amorphous Ru<sub>37</sub>Ta<sub>37</sub>N<sub>26</sub> with one Ru atom replaced by Pt, mean over sites | RPBE on r²SCAN geometries (remark: not checked against measurements; a learned potential made the glass; only 1 site gave a value; sites were chosen for an easy hop of the host's atom) | solute–vacancy binding energy for an adjacent Ru vacancy (positive = attraction): 0.10 eV | Q − Q<sub>self</sub> for the vacancy hop, with Ru as the self-diffusing atom (barrier difference less binding): -0.51 eV
amorphous Ru<sub>70</sub>Ta<sub>30</sub> with one Ru atom replaced by P, mean over sites | RPBE on r²SCAN geometries (remark: not checked against measurements; a learned potential made the glass; sites were chosen for an easy hop of the host's atom) | solute–vacancy binding energy for an adjacent Ru vacancy (positive = attraction): 0.20 eV | ΔE‡ for the hop into a neighboring Ru vacancy: 0.33 eV
amorphous Ru<sub>80</sub>P<sub>20</sub> with one Ru atom replaced by Pd, mean over sites | r2SCAN meta-GGA (remark: not checked against measurements; a learned potential made the glass; sites were chosen for an easy hop of the host's atom) | solute–vacancy binding energy for an adjacent Ru vacancy (positive = attraction): 0.26 eV | ΔE‡ for the hop into a neighboring Ru vacancy: 0.78 eV
amorphous Ru<sub>50</sub>Ta<sub>50</sub> with one Ru atom replaced by Y, mean over sites | r2SCAN meta-GGA (remark: not checked against measurements; a learned potential made the glass; only 1 site gave a value; sites were chosen for an easy hop of the host's atom) | solute–vacancy binding energy for an adjacent Ru vacancy (positive = attraction): 0.73 eV